First-principles data

| crystal | symmetry | case | functional | remark | result |
|---|---|---|---|---|---|
| a-TiO2 (4.1 OH/nm²) | - | reaction O-H* + MoO2(acac)2 → O-MoO2(acac)* + Hacac (MoO2(acac)2 = bis(acetylacetonato)dioxomolybdenum), A = 1.46 nm², P = 10 Pa | transition-state theory on r2SCAN+rVV10 | this method missed its lab check on sticking probabilities; a lower path may exist; a lower, reacted state exists; one patch of a glass that a learned potential made; the saddle may be that of another motion; with estimated vibrations | Arrhenius activation energy of the surface reaction starting from the adsorbed state at 250 °C 0.88 eV; log10 of the pre-exponential factor for the reaction from the adsorbed state in s⁻¹ at 250 °C 12.9; decadic logarithm of the rate coefficient in s⁻¹ for reaction out of the adsorbed state at 250 °C 4.5; log10 of the reverse rate constant in s⁻¹ at 250 °C 5.5; log10 of the reactive sticking probability at 250 °C -0.2 |
| ligand substitution [Al(H2O)6]³⁺ + C2H4NO2⁻ → [Al(C2H4NO2)(H2O)4]²⁺ + 2 H2O in water | - | ligand, in any protonation state: acetohydroxamate | DLPNO-CCSD(T)/CBS//B3LYP-D4 plus ωB97M-V/SMD solvation with no outer waters | the same calculation in ωB97M-V/SMD missed its lab check; the method's mean absolute error on like measurements is 9.5 log units | log₁₀ K_bind (25 °C) 26.3 |
| α-cristobalite SiO2(101) with 4.9 single silanols per nm² | - | ordered monolayer of the silanetriol C11H27NO3Si (O-H* + R-Si(OH)3 → O-Si(OH)2R* + H2O, R = 11-aminoundecyl), 2.45 molecules per nm², 1 per cell | BEEF-vdW on rev-vdW-DF2 geometries | this kind of calculation missed its lab check; such changes were mostly too negative; the silanes aren't cross-linked | surface-dipole contribution to the work function change on coating (vacuum-level step, no band bending) 0.60 eV |
| amorphous In2O3 | - | O atom (neighbours In at 2.09 Å (which has 6 O), In at 2.15 Å (5 O), In at 2.17 Å (5 O), In at 2.22 Å (6 O)), defect-free, melt-quenched sample 4 | r2SCAN ΔSCF | not checked against measurements; a learned potential made the glass | O 1s XPS binding energy shift vs. the mean over O atoms in the defect-free film 0.08 eV |
| Ti2AlC | #194 | interstitial Mo (Mo_i) | optB86b-vdW on r2SCAN geometries | not checked against measurements | dissolution energy of Mo, referenced to bulk Mo 2.16 eV |
| gaseous Fe(CO)3(CNMe)⁺ | - | doublet, cation of: tricarbonyl(methyl isocyanide)iron | ωB97M-V//ωB97X-D3(BJ) | a ground state's spin is unsure | E_el(quartet) − E_el(doublet) -0.01 eV |
| the reaction Ni(CH2CHCH2)(Cp)* + H* → Ni(Cp)* + CH3CHCH2* on Ni/Si-terminated NiSi(111) | - | - | optB88-vdW//rev-vdW-DF2 | the same calculation in rev-vdW-DF2 missed its lab check; the barrier may be far too high, as the path may not begin at the reactant's lowest pose; only an estimate, as no saddle converged | E_act vs. separately adsorbed reactants 1.42 eV |
| a-GaZnO (Ga:Zn = 1:1) | - | O atom (neighbours Ga at 1.84 Å (which has 3 O), Ga at 1.84 Å (4 O), Zn at 1.98 Å (4 O); 2.98 Å from the defect) at an O vacancy (charge +1; the missing O was bonded to 1 Ga and 2 Zn; nearest metals Ga at 1.7 Å, Zn at 2.0 Å, Zn at 2.1 Å, Zn at 2.9 Å and Zn at 3.8 Å) | LAK on r2SCAN geometries | a learned potential made the glass; this form is never the stable one in HSE06 | site-projected s spin magnetisation (PAW sphere) 0.006 electrons; l = 1 projected spin population in the atom's PAW augmentation sphere 0.058 electrons |
| a free-standing (100) film of 5 cation layers cut from polar orthorhombic (Pca21) HfO2 | - | polar axis c, bare | r2SCAN+rVV10 | not checked against measurements | bulk-normalized polar displacement at the slab center (component along the bulk polarization) 79 %; in-plane polar displacement of cations relative to anions at the film centre (magnitude) 0.226 angstrom; size of the out-of-plane polar shift between the cation and anion sublattices in the middle of the film 0.000 angstrom |
| MoCl4 + SiH2I2 → MoCl3I + SiH2ClI (gas-phase ligand exchange) | - | - | transition-state theory with Eckart tunneling on ωB97M-V//ωB97X-D3(BJ) | not checked against measurements | log10 of the bimolecular rate constant in cm³/(molecule·s) at 100 °C (high-pressure limit) -24.4; log10 of the bimolecular rate constant in cm³/(molecule·s) at 200 °C (high-pressure limit) -22.4; log10 of the bimolecular rate constant in cm³/(molecule·s) at 300 °C (high-pressure limit) -21.1; log10 of the bimolecular rate constant in cm³/(molecule·s) at 400 °C (high-pressure limit) -20.1 |
| short-circuited SrMoO3/KNbO3/SrMoO3 (001) capacitor with a tetragonal P4mm film and SrO-terminated electrodes | - | film: 17 cation layers, termination: NbO2, electrodes: SrMoO3 (cubic perovskite) strained to the film, model: abrupt single-domain | r2SCAN+rVV10 | not checked against measurements; carriers spilled into the film in r2SCAN+rVV10, so barriers and fields reflect a pinned band edge, not the interface | zero-field P_⊥ of the film-center structure 10.4 μC cm⁻² |
| tetragonal (P42/nmc) HfO2 with Y on 6.25% of the cation sites, compensating vacancies on 1.56% of the O sites and uncompensated vacancies on 1.56% of the O sites | - | stress-free, one quasi-random Hf30Y2O62 cell | LDA | the same calculation in r2SCAN+rVV10 missed its lab check; the atoms moved further after the cell was relaxed, which leaves some stress | one third of the trace of the static dielectric tensor at fixed strain 42.3; smallest principal component of the clamped static dielectric tensor 22.2; intermediate principal clamped static permittivity ε^S 46.5; largest principal low-frequency dielectric constant, clamped (fixed strain) 58.1 |
| alpha-aluminum oxide | #167 | C at the Al position adjacent to an O vacancy defect (CAl–VO), charge 0, spin 1/2, about C1 symmetry, nucleus: O with 1 C at 1.47 Å and 3 Al at 1.90 to 2.21 Å, 1.47 Å from the atom with the most spin | DD-PBE0 on HSE06 geometries | this charge is never the stable one | ¹⁷O A_iso -10.5 MHz; anisotropic part b of the ¹⁷O hyperfine interaction (A∥ = a_iso + 2b) -8.99 MHz; ¹⁷O quadrupolar coupling constant C_Q -7.61 MHz; net unpaired spin inside the atomic Voronoi polyhedron 0.046 electrons |
| reaction IrSi(s) + SiHCl3(g) → 1/4 Ir4Si5(s) + 3/4 SiCl4(g) + 1/2 H2(g) | - | - | RPBE//rev-vdW-DF2 | not checked against measurements | ΔE_rxn (electronic) -0.05 eV; free energy change of the reaction at 200 °C, 1 bar of each gas -0.10 eV; free energy change of the reaction at 300 °C, 1 bar of each gas -0.10 eV; free energy change of the reaction at 400 °C, 1 bar of each gas -0.11 eV |
| N,N'-dimethylacetamidinate adsorbates on the Al/Co-terminated CoAl(110) surface | - | 1.6 nm² cell, Me-amd: N,N'-dimethylacetamidinate | RPBE//rev-vdW-DF2 | not checked against measurements; the program warned about an electronic state | adlayer energy of formation normalized per adsorbate, 1.3 adsorbates per nm², reference gases CH4, NH3 and H2 4.97 eV |
| pristine Co(0001) | - | C atom (in C5H5; bonded to H and 2 C, and to Co of the surface; one of 5 alike) of reacted MgCp2 (split into C5H5Mg (on Co) and C5H5 (on Co)), adsorbed at a surface density of 1.19 × 10¹⁴ per cm² | r2SCAN ΔSCF on r2SCAN+rVV10 geometries | not checked against measurements; other products may be lower | core-level C 1s binding-energy shift (relative to C bonded to H, 2 C and Mg in gaseous MgCp2, after adding the adsorbate-free surface's work function) -1.00 eV; initial-state part of the C 1s shift (relative to C bonded to H, 2 C and Mg in gaseous MgCp2, after adding the adsorbate-free surface's work function) 1.91 eV; final-state (screening) part of the C 1s shift (relative to C bonded to H, 2 C and Mg in gaseous MgCp2, after adding the adsorbate-free surface's work function) -2.91 eV |
| amorphous 3:2:1 indium-gallium-zinc oxide | - | In atom (bonded to 5 O at 2.04 to 2.24 Å), defect-free, melt-quenched sample 2 | LAK on r2SCAN geometries | such values missed their lab check, which had only other elements; a learned potential made the glass | ¹¹⁵In quadrupolar coupling constant C_Q -252 MHz |
| lone cadmium (Cd) atom on free-standing monolayer hexagonal BN with a single B vacancy whose 3 surrounding atoms are O-substituted | - | - | RPBE on r2SCAN+rVV10 geometries | not checked against measurements | E_b for penetration through the sheet, from the landing site 4.86 eV |
| underdense amorphous InGaZnO4 of density 5.53 g/cm³ | - | H atom (of a hydroxyl; nearest O at 0.981 and 2.11 Å; its O has In at 2.19 Å (which has 6 O), In at 2.20 Å (6 O), Zn at 2.27 Å (4 O)) at interstitial H (charge +1; as a hydroxyl; nearest metals In at 2.6 Å, In at 2.6 Å, Zn at 2.8 Å, Ga at 3.0 Å and Ga at 3.0 Å) | HSE06 on r2SCAN geometries | such values missed their lab check, which had only other elements; a learned potential made the glass | ²H quadrupolar coupling constant (C_Q) 0.252 MHz; quadrupolar asymmetry parameter η_Q 0.05 |
| polar orthorhombic zirconium dioxide | - | vanadium at the Zr position | r2SCAN with HSE06 band edges | such peaks were too low in GaN; this method missed its lab check on levels | vertical emission energy for radiative hole capture by the -1 state 1.79 eV |
| GaN (gallium(III) nitride) | - | interstitial H adjacent to a native N interstitial (H_i–N_i), charge +1, spin 1/2, about C1 symmetry, nucleus: Ga with 4 N at 1.90 to 1.94 Å, 1.92 Å from the atom with the most spin | DD-PBE0 on HSE06 geometries | the isotropic part lacks core polarization | isotropic hyperfine parameter a(⁶⁹Ga) -57.2 MHz; dipolar hyperfine coupling T(⁶⁹Ga) (A∥ = A_iso + 2T) -1.63 MHz |
| gas-phase reaction LaCl2(NEtMe) → LaCl2 + NEtMe | - | - | CCSD(T)//PBE0-D3(BJ) | not checked against measurements | bond dissociation enthalpy at 298 K 369.8 kJ mol⁻¹ |
| sinoite (disilicon dinitride oxide) | - | oxygen divacancy (VO–VO), defect charge of +2 | r2SCAN | such values missed their lab check | initial-state N 1s core-level binding-energy shift relative to the perfect crystal, averaged over 2 atoms 2.6 Å from the defect center 2.16 eV; initial-state N 1s core-level binding-energy shift relative to the perfect crystal, averaged over 2 atoms 2.8 Å from the defect center 1.15 eV; initial-state N 1s core-level binding-energy shift relative to the perfect crystal, averaged over 2 atoms 2.9 Å from the defect center 1.20 eV; initial-state N 1s core-level binding-energy shift relative to the perfect crystal, averaged over 2 atoms 4.1 Å from the defect center 1.98 eV; mean N 1s BE shift vs. defect-free bulk in the initial-state approximation (2 atoms 4.3 Å from the defect centre, lower-valued of 2 groups at this distance) 0.94 eV; initial-state ΔE_B(N 1s) w.r.t. perfect crystal (avg. of 2 atoms at r = 4.3 Å from defect center, higher-valued of 2 site types at this r) 1.95 eV |
| gas-phase dissociation Mo(NtBu)(NMe2) → Mo(NMe2) + NtBu | - | - | r2SCAN-D4//ωB97X-D3(BJ) | not checked against measurements | bond dissociation energy (BDE) at 0 K 4.61 eV |